DFT results

Crystal, Case, Method, Remark, Result
baddeleyite-type hafnium oxide, "Ca atom occupying a Hf lattice site adjacent to a Si atom occupying a Hf lattice site, charge -1, spin 1/2, about C1 symmetry, nucleus: Ca with 7 O at 2.19 to 2.78 Å, part of the defect, 2.78 Å from the atom with the most spin", DD-PBE0 on HSE06 geometries, this charge is never the stable one; the isotropic part lacks core polarization, a_iso for calcium-43 -1.49 MHz; anisotropic ⁴³Ca hyperfine constant b (A∥ = a + 2b) -0.44 MHz
antiferrodistortive strontium titanate, "Mo atom occupying a Ti lattice site, charge 0, spin 1, about C4h symmetry, nucleus: O with 1 Ti at 1.88 Å, 1 Mo at 2.02 Å and 4 Sr at 2.78 to 2.80 Å, 2.02 Å from the atom with the most spin, mean of 2 alike", DD-PBE0 on HSE06 geometries, some of the distortion may be the host's own, isotropic hyperfine interaction with the oxygen-17 nucleus 3.40 MHz; ¹⁷O dipolar hyperfine coupling T (A∥ = a_iso + 2T) 0.96 MHz; quadrupolar coupling constant χ of oxygen-17 -1.45 MHz; local spin population from Voronoi analysis 0.053 electrons
β-Si3N4(0001) surface terminated with 6.0 NH2 and 6.0 NH per nm², "band of the antisymmetric N-C stretch of CH3 bonded to N (one mode per cell) at the reacting site after the step N-H* + Mo(NtBu)2(NMe2)2 → N-Mo(NtBu)2(NMe2)* + HNMe2, supercell cross-section 1.5 nm²", PBEsol, such values missed their lab check in r2SCAN+rVV10; the product may have lower forms, harm. freq. 1179 cm-1
In at the Σ3 (112)[1-10] symmetric tilt grain boundary in fcc Rh, one solute atom per 0.71 nm², r2SCAN, only its sign was checked against measurements, "Rice-Wang change in work of separation per solute atom, solute at its most stable site on either fracture surface (negative if embrittling) -1.21 eV; change in work of separation per unit area (solute at its most stable site on either fracture surface) -0.27 J/m2"